Calculated properties

PBEsol+DMFT run on tetragonal strontium titanium iron oxide (Sr3TiFe2O9) [P4/mmm] finished: largest paramagnetic-state d-shell local moment at long times = 3.740 μ_B, maximum instantaneous local moment of a d shell = 3.902 μ_B
PBEsol+DMFT run on trigonal ordered CoSe0.5S0.5 [P-3m1] finished: largest paramagnetic-state d-shell local moment at long times = 0.483 μ_B, maximum instantaneous local moment of a d shell = 1.486 μ_B, QP mass enhancement = 1.750
PBEsol+DMFT run on orthorhombic intermetallic Ni2Co3Ru5 [Amm2], Amm2 site ordering, fraction of unlike pairs = 60% finished: largest paramagnetic-state d-shell local moment at long times = 0.613 μ_B, maximum instantaneous local moment of a d shell = 1.593 μ_B, QP mass enhancement = 1.580
PBEsol+DMFT run on rhombohedral manganese gallium vanadium selenide (Mn3GaVSe8) [R3m], -0.5% biaxial strain parallel to (0001) finished: largest paramagnetic-state d-shell local moment at long times = 2.290 μ_B, maximum instantaneous local moment of a d shell = 2.755 μ_B
PBEsol+DMFT run on tetragonal vanadium platinum germanide (VPt2Ge) [I4/mmm], at the lattice parameters of VNi2Ge finished: largest paramagnetic-state d-shell local moment at long times = 1.296 μ_B, maximum instantaneous local moment of a d shell = 2.140 μ_B
PBEsol+DMFT run on LaMnSiN [P4/nmm], -3.6% uniaxial strain along [001], other dimensions held finished: largest paramagnetic-state d-shell local moment at long times = 1.355 μ_B, maximum instantaneous local moment of a d shell = 2.286 μ_B, QP mass enhancement = 3.483
PBEsol+DMFT run on rhombohedral nickel sulfide (Ni2S3) [R-3] finished: largest paramagnetic-state d-shell local moment at long times = 0.195 μ_B, maximum instantaneous local moment of a d shell = 1.132 μ_B, QP mass enhancement = 1.253
PBEsol+DMFT run on rhombohedral cobalt palladium nitride (CoPdN3) [R3c] finished: largest paramagnetic-state d-shell local moment at long times = 0.141 μ_B, maximum instantaneous local moment of a d shell = 1.519 μ_B, QP mass enhancement = 1.141
PBEsol+DMFT run on VCu2 [Cmcm] finished: largest paramagnetic-state d-shell local moment at long times = 1.081 μ_B, maximum instantaneous local moment of a d shell = 2.206 μ_B, QP mass enhancement = 1.958
PBEsol+DMFT run on NbSn [I4/mmm] finished: largest paramagnetic-state d-shell local moment at long times = 0.116 μ_B, maximum instantaneous local moment of a d shell = 1.729 μ_B, QP mass enhancement = 1.121
PBEsol+DMFT run on monoclinic titanium manganese sulfide (TiMn2S6) [C2/m], under 2 GPa finished: largest paramagnetic-state d-shell local moment at long times = 2.707 μ_B, maximum instantaneous local moment of a d shell = 3.021 μ_B
PBEsol+DMFT run on monoclinic C4H16Cl4FeN2 [P2_1/c], under 0.5 GPa finished: largest paramagnetic-state d-shell local moment at long times = 3.854 μ_B, maximum instantaneous local moment of a d shell = 3.874 μ_B
PBEsol+DMFT run on Pb2VMo2Se10 [P-3m1], on the lattice of Sn2VMo2Se10 finished: largest paramagnetic-state d-shell local moment at long times = 1.486 μ_B, maximum instantaneous local moment of a d shell = 2.216 μ_B, QP mass enhancement = 1.594
PBEsol+DMFT run on orthorhombic manganese aluminum boride (Mn3AlB4) [Pmmm], -1% biaxial strain parallel to (001) finished: largest paramagnetic-state d-shell local moment at long times = 1.319 μ_B, maximum instantaneous local moment of a d shell = 2.182 μ_B
PBEsol+DMFT run on ReNiSn [P-43m] finished: largest paramagnetic-state d-shell local moment at long times = 0.062 μ_B, maximum instantaneous local moment of a d shell = 1.029 μ_B, QP mass enhancement = 1.082
PBEsol+DMFT run on tetragonal intermetallic Hf4PtPd [P4/mmm], +1.5% biaxial strain parallel to (001) finished: largest paramagnetic-state d-shell local moment at long times = 0.019 μ_B, maximum instantaneous local moment of a d shell = 0.809 μ_B, QP mass enhancement = 1.004
PBEsol+DMFT run on tetragonal intermetallic Co3GaAl2 [I4/mmm], I4/mmm site ordering, fraction of unlike pairs = 67% finished: largest paramagnetic-state d-shell local moment at long times = 0.169 μ_B, maximum instantaneous local moment of a d shell = 1.340 μ_B, QP mass enhancement = 1.420
PBEsol+DMFT run on monoclinic scandium titanium tantalum oxide (ScTiTa2O8) [P2], at the lattice parameters of LuScTa2O8 finished: largest paramagnetic-state d-shell local moment at long times = 0.954 μ_B, maximum instantaneous local moment of a d shell = 1.309 μ_B
PBEsol+DMFT run on tetragonal nickel oxide (NiO) [I4/m] finished: largest paramagnetic-state d-shell local moment at long times = 1.828 μ_B, maximum instantaneous local moment of a d shell = 1.876 μ_B
PBEsol+DMFT run on TaNbCo4Al2 [P4/mmm] finished: largest paramagnetic-state d-shell local moment at long times = 0.510 μ_B, maximum instantaneous local moment of a d shell = 1.705 μ_B, QP mass enhancement = 1.922
PBEsol+DMFT run on monoclinic manganese bromide (MnBr2) [C2/m] finished: largest paramagnetic-state d-shell local moment at long times = 4.877 μ_B, maximum instantaneous local moment of a d shell = 4.889 μ_B
PBEsol+DMFT run on V4CrTe4 [I4/m] finished: largest paramagnetic-state d-shell local moment at long times = 0.244 μ_B, maximum instantaneous local moment of a d shell = 1.852 μ_B
PBEsol+DMFT run on rhombohedral calcium magnesium rhodium oxide (Ca2MgRhO6) [R-3], -3.6% (0001) biaxial strain, out-of-plane dimension fixed (remark: not the ground state) finished: largest paramagnetic-state d-shell local moment at long times = 1.065 μ_B, maximum instantaneous local moment of a d shell = 1.820 μ_B
PBEsol+DMFT run on Nb2AlC MAX phase [P63/mmc], +3.6% uniaxial strain along [11-20], other dimensions held finished: largest paramagnetic-state d-shell local moment at long times = 0.065 μ_B, maximum instantaneous local moment of a d shell = 1.698 μ_B, QP mass enhancement = 1.083
PBEsol+DMFT run on tetragonal yttrium nickel aluminum germanide (Y2Ni3AlGe4) [P-4m2] finished: largest paramagnetic-state d-shell local moment at long times = 0.038 μ_B, maximum instantaneous local moment of a d shell = 0.996 μ_B, QP mass enhancement = 1.129
PBEsol+DMFT run on cubic intermetallic VPt [Pm-3m], at the lattice parameters of TiPt finished: largest paramagnetic-state d-shell local moment at long times = 1.891 μ_B, maximum instantaneous local moment of a d shell = 2.531 μ_B, QP mass enhancement = 2.859
PBEsol+DMFT run on Fe3Sn [P63/mmc], -0.5% uniaxial strain along [1-100] finished: largest paramagnetic-state d-shell local moment at long times = 1.675 μ_B, maximum instantaneous local moment of a d shell = 2.260 μ_B, QP mass enhancement = 4.319
PBEsol+DMFT run on tetragonal calcium nickel chloride (CaNiCl4) [I4/mcm] finished: largest paramagnetic-state d-shell local moment at long times = 1.851 μ_B, maximum instantaneous local moment of a d shell = 1.891 μ_B
PBEsol+DMFT run on Hf3Ti3CN2 [P31m] finished: largest paramagnetic-state d-shell local moment at long times = 0.148 μ_B, maximum instantaneous local moment of a d shell = 1.544 μ_B, QP mass enhancement = 1.104
PBEsol+DMFT run on MnP-type SV, uniaxial strain ε = +1.6% along [100] finished: largest paramagnetic-state d-shell local moment at long times = 0.461 μ_B, maximum instantaneous local moment of a d shell = 1.904 μ_B, QP mass enhancement = 1.562
PBEsol+DMFT run on triclinic manganese zinc fluoride (MnZnF4) [P1] (remark: not the ground state) finished: largest paramagnetic-state d-shell local moment at long times = 4.922 μ_B, maximum instantaneous local moment of a d shell = 4.930 μ_B
PBEsol+DMFT run on tetragonal palladium selenide (Pd4Se) [P-42_1c] finished: largest paramagnetic-state d-shell local moment at long times = 0.031 μ_B, maximum instantaneous local moment of a d shell = 0.694 μ_B, QP mass enhancement = 1.078